Computed values

| formula | space group | case | functional | remark | ionization energy [eV] |
|---|---|---|---|---|---|
| Li2CN2 | I4/mmm | (100) surface, 3.7 Å film | DFT-r2SCAN | - | 5.10 |
| BeZnS₂ (010) surface | Pmc2₁ | 6.3 Å slab | HSEsol | - | 6.74 |
| SiSn (101̄0) surface | P3̄m1 | 14.7 Å slab, dangling bonds saturated with H | DFT (LDA) | - | 4.47 |
| Be₂SnGeP₄ (100) surface | I4̄ | 13.2 Å slab | DFT-PBEsol | doubtful: the cells may differ in a second way, such as a distortion that only some of them made, so their differences needn't come from the stated change | 5.10 |
| Sr₂CN₂F₂ (112̄0) surface | P3̄m1 | 4.0 Å slab | optB88-vdW | - | 4.77 |
| Sr2MgBi2 | Cmc21 | (110) surface, 18.8 Å film | DFT-PBEsol | - | 3.00 |
| BeHgS₂ (110) surface | I4̄2d | 7.7 Å slab | TASK | - | 6.40 |
| Mg₂SnSiAs₄ (100) surface | I4̄ | 9.0 Å slab | DFT-r2SCAN | - | 4.99 |
| alpha-UO₃ (101̄0) surface | P3̄m1 | 13.0 Å slab | DFT-HSE06 | - | 8.36 |
| BaVS₃ (110) surface | C222₁ | 22.9 Å slab | DFT-r2SCAN | doubtful: the result may have an error that comes from the set-up or the analysis | 3.80 |
| Li₂TaO₃ (010) surface | C2/m | 4.4 Å slab | WC | - | 4.67 |
| AgZn₂GaO₄ (100) surface | I4̄2m | 7.2 Å slab | DFT-r2SCAN | - | 6.96 |
| SrSeO₄ (001) surface | P2₁/c | 10.4 Å slab | DFT-PBEsol | - | 7.44 |
| CsCuF₃ (100) surface | P4/mbm | 9.7 Å slab | DFT-r2SCAN | - | 6.51 |
| AlOCl | - | V_O (q = 0) center in a sheet, 24-atom simulation cell | DFT-r2SCAN | - | 8.16 |
| ThOHCl | R3̄m | 2D sheet, number of layers: 3 | rVV10 | - | 7.79 |
| MgCuInTe₃ (010) surface | Cm | 4.4 Å slab | HSE03 | - | 5.52 |
| Ag₂SiTe₃ (010) surface | Cc | 19.9 Å slab | DFT-PBEsol | - | 5.05 |
| ScSeS | P-1 | (100) surface, 14.9 Å film | SOGGA | - | 4.60 |
| LiYbO₂ | - | slab cut parallel to the (001) plane, approximately 7 Å thick, with Y on the outermost Yb sites | DFT-r2SCAN | 4f levels left out | 4.90 |
| NiGeO3 | R-3 | (11-20) surface, 4.9 Å film | DFT-HSE06 | - | 7.80 |
| Tl₂ZrSe₃ (010) surface | P2₁/m | 6.0 Å slab | HSE03 | - | 5.64 |
| Cu2SiSSe2 | Cmc21 | (100) surface, 11.4 Å film | DFT-r2SCAN | - | 5.11 |
| SrCa₂Te₃ (101̄0) surface | P3̄m1 | 11.8 Å slab | HSE12s+SOC | - | 4.00 |